First-principles data

| crystal | symmetry | case | functional | remark | result |
|---|---|---|---|---|---|
| BaTiV2O8 | P-3m1, No. 164 | - | CHGNet 0.3.0 (machine-learned potential) | without LO-TO splitting | top zone-centre optical mode 879 cm⁻¹ |
| Ba4Hf3O10 | I4/mmm, No. 139 | -3% uniaxial strain parallel to [001] | r²SCAN | doubtful: two programs disagree under PBEsol | ΔE vs. the undeformed cell 11.19 meV/atom |